Simulation summary

Calculations on Ca on Si's site in 4H-SiC [P63mc] (on the 2a site with 4 C neighbours at a mean 1.88 Å) with hybrid DFT (HSE06) (remark: a charge may not be stable; a further charge may be stable) yield a maximum stable charge state, q_max of 1 e.

With hybrid DFT (HSE06), we obtain for P on Zr's site in PbZrO3 [Pbam] (remark: this method missed its lab check) a maximum stable charge state, q_max of 1 e and a lowest stable charge state q of -1 e.

With r2SCAN with HSE06 band edges, we obtain for Cu on Ti's site in tetragonal BaTiO3 [P4mm] (remark: the perfect host is probably unstable at 0 K; a further charge may be stable; this method missed its lab check) a maximum stable charge state, q_max of 0.00 e and a lowest stable charge state q of -3 e.

With DD-RSH-CAM, we obtain for the C interstitial (C(i)) in gamma-indium(II) selenide [R3m, no. 160] (remark: a further charge may be stable; a lower state may be missing; a charge may not be stable; this method missed its lab check) a maximum stable charge state, q_max of 1 e and a lowest stable charge state q of 0.00 e.

With DD-RSH-CAM, we obtain for the B interstitial (B(i)) in zirconium oxide [P4_2/nmc, no. 137] (remark: a lower state may be missing; this method missed its lab check) a maximum stable charge state, q_max of 3 e and a lowest stable charge state q of -1 e.

With hybrid DFT (HSE06), we obtain for a substitutional Sn impurity at the Sc site (SnSc) in cubic scandium(III) oxide (substitutional site 8a, coordination number 6 with O ligands, mean bond length at the site 2.12 Å) (remark: this method missed its lab check) a maximum stable charge state, q_max of 1 e and a lowest stable charge state q of -1 e.

With DD-RSH-CAM, we obtain for As on Y's site in YAG (Y3Al5O12) [Ia-3d] (remark: a further charge may be stable) a maximum stable charge state, q_max of 2 e and a lowest stable charge state q of 0.00 e.

Calculations on a substitutional Zr impurity at the Al site (ZrAl) in zincblende aluminium arsenide [F-43m, no. 216] with r2SCAN with HSE06 band edges (remark: a further charge may be stable; this method missed its lab check) yield a maximum stable charge state, q_max of 1 e and a lowest stable charge state q of 0.00 e.

With hybrid DFT (HSE06), we obtain for a substitutional Y impurity at the Zr site (YZr) in zircon (ZrSiO4) (remark: a lower state may be missing; a further charge may be stable; not checked against measurements) a maximum stable charge state, q_max of 1 e and a lowest stable charge state q of -1 e.

Calculations on a substitutional Gd impurity at the Si site (GdSi) in disilicon dinitride oxide [Cmc2_1, no. 36] with hybrid DFT (HSE06) (remark: not checked against measurements) yield a maximum stable charge state, q_max of 3 e and a lowest stable charge state q of -1 e.

Calculations on interstitial C in HfZrO4 [Cmmm] with hybrid DFT (HSE06) (remark: a lower state may be missing; a further charge may be stable; this method missed its lab check) yield a maximum stable charge state, q_max of 4 e and a lowest stable charge state q of -2 e.

Calculations on the Mo interstitial (Mo(i)) in zincblende gallium(III) phosphide with DD-RSH-CAM (remark: a lower state may be missing; this method missed its lab check) yield a maximum stable charge state, q_max of 2 e and a lowest stable charge state q of 0.00 e.

Calculations on a substitutional Hf impurity at the Al site (HfAl) in In3AlAs4 [P-43m, no. 215] (ordered phase of the alloy) with DD-RSH-CAM (remark: this method missed its lab check) yield a maximum stable charge state, q_max of 1 e and a lowest stable charge state q of 0.00 e.

With r2SCAN with HSE06 band edges, we obtain for a substitutional Li impurity at the Sr site (LiSr) in cubic strontium titanium oxide [Pm-3m, no. 221] (remark: this method missed its lab check) a maximum stable charge state, q_max of 1 e and a lowest stable charge state q of -1 e.

Calculations on the W interstitial (W(i)) in o-hafnium dioxide [Pca2_1, no. 29] with hybrid DFT (HSE06) (remark: a lower state may be missing; a further charge may be stable; this method missed its lab check) yield a maximum stable charge state, q_max of 6 e and a lowest stable charge state q of 0.00 e.

With r2SCAN with HSE06 band edges, we obtain for a substitutional Sc impurity at the Al site (ScAl) in alpha-aluminium oxide a maximum stable charge state, q_max of 0.00 e and a lowest stable charge state q of -1 e.